formula  system  theory  remark  result
Mo((CH3)3CN)2(N(CH3)2)2* → Mo((CH3)3CN)2(CH3NCH2)(N(CH3)2)* + H* step on Mo(321) with a preadsorbed CO layer of 5.4 nm⁻²  slab cell with a surface area of 1.67 nm²  optB88-vdW//rev-vdW-DF2  the same calculation in rev-vdW-DF2 missed its lab check on clean surfaces' barriers; the barrier may be far too high, as the path may not begin at the reactant's lowest pose  energy barrier for the surface reaction from the adsorbed initial state 1.01 eV; ETS relative to the gas-phase reactant -2.51 eV
*CHCHCCHCO → *CHCHCCHC + *O over Ir(100)  -  r2SCAN+rVV10//rev-vdW-DF2  the same calculation in rev-vdW-DF2 missed its lab check  energy barrier for the surface reaction from the adsorbed initial state 1.09 eV
the reaction HCHO* → HCO* + H* on Rh(111) precovered with 11.9 F per nm²  1.01 nm² cell  RPBE//rev-vdW-DF2  the barrier may be too high, as the path starts above the reactants' lowest state; only an estimate, as no saddle converged  energy barrier for the surface reaction from the adsorbed initial state 1.62 eV; difference in gas-referenced transition-state energy between the covered and clean surfaces (covered − clean) 1.47 eV
the reaction Mo(N(CH3)2)4* → Mo(N(CH3)2)3* + N(CH3)2* on Si-terminated tetragonal MoSi2(112) precovered with 1.2 N(CH3)2 per nm²  1.65 nm² cell  optB88-vdW//rev-vdW-DF2  the same calculation in rev-vdW-DF2 missed its lab check on clean surfaces' barriers; the saddle has no imaginary mode on a rigid slab; the barrier may be too low, as DFT didn't follow the whole path  energy barrier for the surface reaction from the adsorbed initial state 0.00 eV; reverse reaction barrier with respect to separately adsorbed products 2.30 eV; ETS relative to the gas-phase reactant -3.32 eV
reaction TiCpCl3* → Ti(cyclo[CCHCHCHCH])Cl3* + H* on Si-terminated C54-TiSi2(111) precovered with 17.6 Ti per nm²  slab cell with a surface area of 1.36 nm²  RPBE//rev-vdW-DF2  the program warned about an electronic state; an adsorbed state may be short-lived; it may split as it lands; only an estimate, as no saddle converged; further bonds break past the saddle  energy barrier for the surface reaction from the adsorbed initial state 0.53 eV
the reaction Co(acac)2* → Co(acac)* + acac* on Co/Si-terminated CoSi(100) precovered with 10.2 H per nm²  1.56 nm² cell, acac: acetylacetonate  rev-vdW-DF2  this method missed its lab check on clean surfaces' barriers; DFT didn't follow the whole path  energy barrier for the surface reaction from the adsorbed initial state 1.57 eV; ETS relative to the gas-phase reactant -0.09 eV
surface reaction SiF2N(CH3)2_ads → N(CH3)2_ads + SiF2_ads at the Co/Si-terminated (110) surface of CoSi2  -  optB88-vdW//rev-vdW-DF2  the same calculation in rev-vdW-DF2 missed its lab check; the saddle has no imaginary mode on a rigid slab  energy barrier for the surface reaction from the adsorbed initial state 0.65 eV
surface reaction SiH3N(C(CH3)(NCH(CH3)2))(CH(CH3)2)(ads) → iPr-amd(ads) + SiH3(ads) on the Ni/Si termination of NiSi(111)  iPr-amd: N,N'-diisopropylacetamidinate  r2SCAN+rVV10//rev-vdW-DF2  the same calculation in rev-vdW-DF2 missed its lab check; a lower, chelated state may have been missed  energy barrier for the surface reaction from the adsorbed initial state 0.79 eV